Computed values

* H-decorated V_O near the interface between the (100) face of orthorhombic HfO2 and amorphous SiO2, orthorhombic HfO2 side, distance to interface 1 = 0.3 Å: DFT-HSE06 (remark: one site in one model; the passivant doesn't stay bonded at the defect; its depth differs with its charge) M_tot (spin) for charge state 0 1 Bohr magnetons, shortest interatomic distance from the H atom to a bonded neighbour, O, charge state 0 0.961 angstrom, IAO charge of the H atom, charge state 0 0.42 e, maximum Hirshfeld spin moment on a single atom (Si), charge state 0 0.40 Bohr magnetons